r2SCAN+rVV10 gives Mo_5 on NH-terminated TiN(111), NH filling every site of the next N layer (lowest heaped or upright form) (remark: an idealized termination) a shortest Mo-Mo distance within the cluster of 2.17 Å, a shortest distance to a surface N atom of 2.08 Å, a net Bader charge on the cluster of 2.02 e, a net Hirshfeld spin moment on the cluster of 0.0 μB and an adhesion energy against the free cluster frozen in this shape (positive if bound) of 7.15 eV.
r2SCAN+rVV10 predicts that a 2-atom Mo cluster on Mo(110), with half a layer of O in threefold hollows (2×1) (lowest form found, including any reaction with the surface) (remark: it reacts with the surface, and a lower structure may well be missing) has a shortest Mo-Mo distance within the cluster of 2.66 Å, a shortest distance to a surface O atom of 1.90 Å, a net Bader charge on the cluster of 1.72 e, a net Hirshfeld spin moment on the cluster of 0.0 μB and an adhesion energy against the free cluster frozen in this shape (positive if bound) of 7.89 eV.
r2SCAN+rVV10 gives the Mo_4 cluster on α-Al2O3(0001) hydroxylated with 15.3 bridging OH per nm² (lowest flat-lying form) (remark: the flat form isn't level) a shortest Mo-Mo distance within the cluster of 2.25 Å, a shortest distance to a surface O atom of 2.22 Å, a net Bader charge on the cluster of 0.24 e, a net Hirshfeld spin moment on the cluster of 0.1 μB and an adhesion energy against the free cluster frozen in this shape (positive if bound) of 2.36 eV.
r2SCAN+rVV10 gives Mo_6/SiO2(101) (α-cristobalite, 4.9 Si-H nm⁻²) (lowest heaped or upright form) a shortest Mo-Mo distance within the cluster of 2.27 Å, a shortest distance to a surface H atom of 1.86 Å, a net Bader charge on the cluster of 0.66 e, a net Hirshfeld spin moment on the cluster of 0.0 μB and an adhesion energy against the free cluster frozen in this shape (positive if bound) of 2.63 eV.
r2SCAN+rVV10 gives an adsorbed molybdenum cluster of 3 atoms on clean TiC(100) (lowest flat-lying form) a shortest Mo-Mo distance within the cluster of 2.19 Å, a shortest distance to a surface C atom of 2.00 Å, a net Bader charge on the cluster of 1.09 e, a net Hirshfeld spin moment on the cluster of 0.0 μB and an adhesion energy against the free cluster frozen in this shape (positive if bound) of 8.22 eV.
r2SCAN+rVV10 gives 6-atom Mo nanocluster on adsorbate-free beta-Si3N4(0001) (lowest flat-lying form) (remark: the surface is metastable, as it has a lower form; the flat form isn't level) a shortest Mo-Mo distance within the cluster of 2.17 Å, a shortest distance to a surface N atom of 1.99 Å, a net Bader charge on the cluster of 3.87 e, a net Hirshfeld spin moment on the cluster of 4.1 μB and an adhesion energy against the free cluster frozen in this shape (positive if bound) of 20.91 eV.
r2SCAN+rVV10 gives a cluster of 2 Mo atoms on the bare (010) surface of α-MoO3 (lowest heaped or upright form) (remark: an atom lies within the surface) a shortest Mo-Mo distance within the cluster of 2.28 Å, a shortest distance to a surface O atom of 1.91 Å, a net Bader charge on the cluster of 2.58 e, a net Hirshfeld spin moment on the cluster of 0.0 μB and an adhesion energy against the free cluster frozen in this shape (positive if bound) of 7.57 eV.
r2SCAN+rVV10 predicts that a 2-atom Mo cluster on bare rutile TiO2(110) (lowest flat-lying form) (remark: depends on the slab's thickness) has a shortest Mo-Mo distance within the cluster of 2.36 Å, a shortest distance to a surface O atom of 1.98 Å, a net Bader charge on the cluster of 1.33 e, a net Hirshfeld spin moment on the cluster of 0.1 μB and an adhesion energy against the free cluster frozen in this shape (positive if bound) of 4.33 eV.
r2SCAN+rVV10 predicts that an adsorbed molybdenum cluster of 5 atoms on clean TaC(100) (lowest flat-lying form) has a shortest Mo-Mo distance within the cluster of 2.37 Å, a shortest distance to a surface C atom of 1.97 Å, a net Bader charge on the cluster of 0.64 e, a net Hirshfeld spin moment on the cluster of 1.6 μB and an adhesion energy against the free cluster frozen in this shape (positive if bound) of 14.26 eV.
r2SCAN+rVV10 predicts that Mo2 supported on Si(100)-2×1 saturated with NH2 and H (one of each per dimer, all NH2 on the same side of the row) (lowest form found, including any reaction with the surface) (remark: may include a change of the surface itself; an atom lies within the surface; it reacts with the surface, and a lower structure may well be missing) has a shortest Mo-Mo distance within the cluster of 2.19 Å, a shortest distance to a surface H atom of 1.70 Å, a net Bader charge on the cluster of 1.41 e, a net Hirshfeld spin moment on the cluster of 0.0 μB and an adhesion energy against the free cluster frozen in this shape (positive if bound) of 5.02 eV.
r2SCAN+rVV10 gives a 5-atom Mo cluster on Ta(110) (lowest flat-lying form) a shortest Mo-Mo distance within the cluster of 2.42 Å, a shortest distance to a surface Ta atom of 2.45 Å, a net Bader charge on the cluster of -1.65 e, a net Hirshfeld spin moment on the cluster of 0.0 μB and an adhesion energy against the free cluster frozen in this shape (positive if bound) of 18.65 eV.
r2SCAN+rVV10 predicts that a 5-atom Mo cluster on bare Si0.5Ge0.5(100), with buckled dimers (p(2×2)) (lowest flat-lying form) (remark: may include a change of the surface itself; the flat form isn't level) has a shortest Mo-Mo distance within the cluster of 2.39 Å, a shortest distance to a surface Si atom of 2.44 Å, a net Bader charge on the cluster of 1.32 e, a net Hirshfeld spin moment on the cluster of 0.6 μB and an adhesion energy against the free cluster frozen in this shape (positive if bound) of 13.26 eV.